DFT results

Cu3Pt2Ni (P3m1); SevenNet-l3i5 (machine-learned potential) (remark: without LO-TO splitting); highest zone-center phonon frequency 260 cm-1
NaAlSe2 (P-3m1); SevenNet-0+D3(BJ) (machine-learned potential) (remark: without LO-TO splitting); highest zone-center phonon frequency 349 cm-1
HfZrB2 (P4/mmm), on the lattice of HfZrC2; PBEsol (remark: without LO-TO splitting); highest zone-center phonon frequency 645 cm-1
orthorhombic In₂Ga₃As₂Bi₃ (Imm2); SevenNet-0 (machine-learned potential) (remark: without LO-TO splitting); highest zone-center phonon frequency 196 cm-1
trigonal HfZrSnSe₆ (P3m1); MACE-MPA-0 (machine-learned potential) (remark: doubtful: it relaxed to a cell whose proportions differ from the given one's by over 8%; without LO-TO splitting); highest zone-center phonon frequency 191 cm-1
monoclinic In₄SSe₅ (C2/m); PET-OMAD-S (machine-learned potential) (remark: without LO-TO splitting); highest zone-center phonon frequency 221 cm-1
orthorhombic Pt₅Cu (Cmmm); SevenNet-l3i5 (machine-learned potential) (remark: without LO-TO splitting); highest zone-center phonon frequency 160 cm-1
monoclinic rubidium hydrogen selenide (RbHSe) (P2₁/m); PBE0 (remark: without LO-TO splitting); highest zone-center phonon frequency 2387 cm-1
V5CN4 (R-3m); MACE-MPA-0 (machine-learned potential) (remark: without LO-TO splitting); highest zone-center phonon frequency 538 cm-1
tetragonal FePt₅Zn₄ (P4/mmm); PBEsol (remark: without LO-TO splitting); highest zone-center phonon frequency 257 cm-1
hexagonal MoNi₅ (P6̄2m); SevenNet-l3i5 (machine-learned potential) (remark: without LO-TO splitting); highest zone-center phonon frequency 251 cm-1
rhombohedral Al₅Sb₄As (R3̄m); PBEsol (remark: without LO-TO splitting); highest zone-center phonon frequency 274 cm-1
rhombohedral Pb₄GeS₂Se₃ (R3̄m); PBEsol (remark: without LO-TO splitting); highest zone-center phonon frequency 226 cm-1
trigonal KHgTlCl₆ (P312); PET-OMAD-S (machine-learned potential) (remark: without LO-TO splitting); highest zone-center phonon frequency 240 cm-1
trigonal Ba₃CaHf₂O₈ (P3̄m1); PBEsol (remark: doubtful: two programs disagree under PBEsol; without LO-TO splitting); highest zone-center phonon frequency 802 cm-1
rhombohedral Li₂SiTeO₆ (R3); PBEsol (remark: without LO-TO splitting); highest zone-center phonon frequency 713 cm-1